DFT results

- NdRh2Ge2 [I4/mmm]: DFT-PBE ρ_calc 8.94 g/cc, formation energy with respect to competing phases -55 meV per atom, DOS at the Fermi level 0.59 per eV per atom
- Ni3CoO4 [Pm-3m]: DFT-r2SCAN ρ_calc 6.74 g/cc, cohesion energy 4.79 eV atom⁻¹
- MnCaSrO4 [I4mm]: r²SCAN+U maximum local magnetic moment 2.51 μB, net magnetization 0.00 T, energetic preference for ferromagnetism over the lowest-lying alternative ordering -61 meV per magnetic atom
- BiAsPoS2 [P21/c]: DFT-r2SCAN ρ_calc 6.28 g/cc, formation energy with respect to competing phases 74 meV per atom, cohesion energy 2.83 eV atom⁻¹
- FeLaCaAs4 [Fmm2]: DFT-r2SCAN calculated bandgap 0.00 eV
- KC2N3 [P-62m]: r²SCAN+rVV10 calculated bandgap 2.94 eV
- Sc2Ti2Ru7As6 [Fmmm]: DFT-r2SCAN (remark: the magnetic order is undecided) magnetic moment 0.08 μB/atom
- TaLiO2F2 [P4/nmm]: r²SCAN+rVV10 magnetic moment 0.00 μB/atom
- MoTaSrBaO6 [P63/mmc]: DFT-r2SCAN ρ_calc 7.29 g/cc, formation energy with respect to competing phases 39 meV per atom, cohesion energy 6.40 eV atom⁻¹
- Ti2N2IBr [Pmm2]: DFT-r2SCAN ρ_calc 4.51 g/cc, formation energy with respect to competing phases 6 meV per atom
- OsFeBa2O6 [Fm-3m]: r²SCAN+U magnetic moment 0.00 μB/atom
- OsW2B [P212121], spin polarisation off: DFT-r2SCAN atomic volume 12.8 Å^3/atom
- AgRbS [P-6m2]: an optimally tuned hybrid (PBE-based, with a spin-orbit correction) min. direct gap minus Eg (optimally tuned hybrid DFT) 0.12 eV
- Fe4BeP [P-3m1]: DFT-r2SCAN ρ_calc 6.96 g/cc, cohesion energy 4.35 eV atom⁻¹
- LaBa4Li12 [P-6m2]: DFT-r2SCAN atomic volume 32.4 Å^3/atom
- ReCrK2O6 [Fm-3m]: r²SCAN+U net magnetization 0.00 T